compound; case; theory; remark; log10 of the equilibrium site occupancy (fraction of sites) by the intact molecule at 400 °C, neglecting reactions
OH-terminated amorphous SiO2 (4.1 OH nm⁻²); "MoO2Cl2 adsorbed on a full inhibitor layer of methanesulfonic acid (bound by MeSO3H + OH* → CH3SO3* + H2O; 3.4 per nm²), 1.45 nm² cell, gas at 10 Pa"; transition-state theory on ωB97M-V//r2SCAN+rVV10; "not checked against measurements; one patch of a glass that a learned potential made; the slab has a lower form; with estimated vibrations"; -8.3